Simulation summary

We ran r²SCAN on diffusion of the interstitial B along the (211) twin boundary in C11b WSi2 (remark: not checked against measurements; some host atoms leave their sites in the lowest form) and found that its point-defect segregation energy from bulk WSi<sub>2</sub> (negative if exothermic) is -1.71 eV.